First-principles data

Ca2Si5N8 [Cc], (110) surface / r2SCAN+rVV10 / E_surf 2.03 J/m^2
Hf₃GeC₂ (0001) surface [P6₃/mmc] / DFT (r2SCAN) / E_surf 2.36 J/m^2
TmHgO (1 0 3) surface [P4/nmm] / DFT (r2SCAN) / E_surf 0.88 J/m^2
LaY2Te4 [Cmcm], (001) surface / r2SCAN+rVV10 / E_surf 0.55 J/m^2
Sr₆ScAl(BO₃)₆ (31-42) surface [R-3] / DFT (r2SCAN) / E_surf 1.23 J/m^2
PbTi3O7 [P21/m], (101) surface / DFT (r2SCAN) / E_surf 0.72 J/m^2
SrLu₂O₄ (1 3 0) surface [Cmcm] / DFT (r2SCAN) / E_surf 1.00 J/m^2
Cu2ZrTe3 [C2/m], (10-1) surface / DFT (PBEsol) / E_surf 0.32 J/m^2
BiMg₂GaN₄ (0 1 0) surface [Pmn2₁] / DFT (r2SCAN) / E_surf 1.27 J/m^2
Ca₂NiTeO₆ (1 0 0) surface [P2₁/c] / r2SCAN+U / E_surf 1.34 J/m^2
BaAl₃Si (1 0 3) surface [I4mm] / DFT (r2SCAN) / E_surf 0.67 J/m^2
ordered InTe₀.₅Se₀.₅ (11-20) surface [R3m] / DFT (r2SCAN) / E_surf 0.51 J/m^2
zinc-blende InP [F-43m], (100) surface / r2SCAN+rVV10 / E_surf 1.09 J/m^2; vs expt.: InP (F-43m): surface energy 0.86 J/m² (single crystal, (110) face, indentation bend fracture)
KBaCu₂Te₄ (1 0 0) surface [I4mm] / r2SCAN+rVV10 / E_surf 0.50 J/m^2
Nb₂Ru₆B (1 0 0) surface [Fm-3m] / r2SCAN+rVV10 / E_surf 3.35 J/m^2
Nb₅Te₄ (1 1 0) surface [I4/m] / DFT (r2SCAN) / E_surf 0.36 J/m^2
Al₂Hf₅N₃ (01-15) surface [R-3m] / DFT (r2SCAN) / E_surf 1.83 J/m^2
AgPS₃ (1 1 0) surface [C2/m] / r2SCAN+rVV10 / E_surf 0.20 J/m^2
Fe5Co4Ge [C2/m], (001) surface / DFT (r2SCAN) / E_surf 2.47 J/m^2
Y₃PdO (0 1 0) surface [Cmcm] / DFT (r2SCAN) / E_surf 1.04 J/m^2
K₂PbO₃ (3 1 1) surface [Cmc2₁] / DFT (r2SCAN) / E_surf 0.53 J/m^2
BaTaS₃ (11-20) surface [P6₃/mmc] / DFT (r2SCAN) / E_surf 0.36 J/m^2
ZrTaOs [Imma], (211) surface / DFT (r2SCAN) / E_surf 2.62 J/m^2
KAlSb₄ (2 0 3) surface [Pnma] / r2SCAN+rVV10 (remark: may be polar) / E_surf 0.58 J/m^2